SiO2 on Si0.75Ge0.25(110) coherently strained to Si, Si dangling bond (backed by three Si, a centre of the Pb family) near the interface, 0.9 Å into the Si0.75Ge0.25 from interface 1, total charge +1, reaction: Si-H + H in a bond of the channel → bare Si + H2 by HISS (remark: one path at one site in one model; the same calculation in HSE06 missed its lab check) -> energy of the reaction's starting state measured from an isolated uncharged dangling bond, H2 in vacuum and a hole at the Si0.75Ge0.25 valence-band top -0.40 eV, activated-complex energy relative to an isolated uncharged dangling bond, H2 in vacuum and a hole at the Si0.75Ge0.25 valence-band top 0.69 eV, energy of the final configuration relative to an isolated uncharged dangling bond, H2 in vacuum and a hole at the valence-band maximum of Si0.75Ge0.25 0.06 eV
Si dangling bond backed by two Si and one Ge near the interface of the HfO2/SiO2 stack on Si0.75Ge0.25(001) strained to Si, 0.4 Å into the Si0.75Ge0.25 from interface 1, the upper (001) face of Si0.75Ge0.25 against SiO2, total charge +1, reaction: Si-H + H in a bond of the channel → bare Si + H2 by HISS (remark: one path at one site in one model; the reactants have a lower arrangement; the same calculation in HSE06 missed its lab check) -> energy of the reaction's starting state measured from an isolated uncharged dangling bond, H2 in vacuum and a hole at the Si0.75Ge0.25 valence-band top -0.40 eV